DFT results

[r²SCAN] reduced-density amorphous InGaZnO4 (ρ = 5.53 g cm⁻³), Zn atom (bonded to 4 O at 1.93 to 2.11 Å), pristine, quenched model 6 (remark: such values missed their lab check; a learned potential made the glass): ⁶⁷Zn quadrupolar coupling constant C_Q = 25.8 MHz, electric field gradient asymmetry parameter = 0.62
[HSE06 on r²SCAN geometries] amorphous ternary oxide containing indium and zinc in a mole ratio of 1 to 2, Zn atom (bonded to 4 O; 3.93 Å from the defect) at interstitial H (charge +1; as a hydroxyl; nearest metals Zn at 2.4 Å, Zn at 2.6 Å, Zn at 2.6 Å, In at 2.7 Å and In at 2.8 Å) (remark: such values missed their lab check; a learned potential made the glass): ⁶⁷Zn quadrupolar coupling constant C_Q = 25.5 MHz